First-principles data

When Ba₂VO₄ (P2₁/c, monoclinic) is calculated with r2SCAN+U, from the elastic constants, the longitudinal sound velocity v_l (polycrystalline average) is 4.60 km/s, the transverse elastic wave velocity v_t of the polycrystalline material is 2.48 km/s and the θ_D from the elastic constants C_ij is 316 K.
We ran DFT (r2SCAN) on AgCuInGaTe₄ (100) (I-4, tetragonal) and found that its surface formation energy is 0.58 J/m2.
When Rb3LaF6 (P21/c) is calculated with DFT (r2SCAN), the modulus of rigidity is 10 GPa and the Young's modulus E is 26 GPa.
When Ag₂WSe₄ (I-42m, tetragonal) is calculated with r2SCAN+rVV10, the modulus of rigidity is 14 GPa and the Young's modulus E is 36 GPa.
We ran r2SCAN+rVV10 on Cu5Ge3 (P63/mcm) and found that its net spin moment is 0.00 μB per atom.
We ran r2SCAN0 on Sr₃GeO₅ (P4/ncc, tetragonal) and found that its V/N is 15.3 Å^3/atom.
We ran r2SCANh on ZrSb₁₂O₂₀ (I23, cubic) and found that its computed energy band gap is 3.35 eV.
We ran DFT (r2SCAN) on Ir2SnSi (Pmmn) and found that its mean imaginary relative permittivity ε″ due to interband transitions in the 800–2500 nm range is 17.4, its average 700–1350 nm optical absorption per particle volume for a small spherical nanoparticle in water is 6.7 μm² per μm³ and its average 400–700 nm optical absorption per particle volume for a small spherical nanoparticle in water is 14.9 μm² per μm³.
When Mg₃SeS₂ (P-3m1, trigonal) (temperature: 300) is calculated with Boltzmann equation in r2SCAN, the mean phonon thermal conductivity at room temperature calculated with the r2SCAN functional is 5.7 W/(m·K), the κ_lat along the lowest-conductivity axis (T = 300 K, BTE, r²SCAN) is 5.14 W/(m·K), the r2SCAN Boltzmann-transport lattice thermal conductivity anisotropy (highest/lowest direction) at room temperature is 1.17, the r2SCAN Boltzmann-equation mean phonon linewidth relative to frequency at room temperature is 1.90 % and the wave-like tunneling fraction of the lattice thermal conductivity at room temperature from the Boltzmann transport equation with r2SCAN is 5.00 %.
When Ba₃Pt₄Bi₄ (Immm, orthorhombic) is calculated with r2SCAN+rVV10, the net spin moment is 0.00 μB per atom.
We ran DFT (r2SCAN) on Sc2NiGaGe5 (Amm2) and found that its bulk elastic modulus is 94 GPa.
When CaMgPd (Pnma, orthorhombic) is calculated with DFT (r2SCAN), the mean imaginary relative permittivity ε″ due to interband transitions in the 800–2500 nm range is 38.4, the average 700–1350 nm optical absorption per particle volume for a small spherical nanoparticle in water is 4.6 μm² per μm³ and the average 400–700 nm optical absorption per particle volume for a small spherical nanoparticle in water is 31.5 μm² per μm³.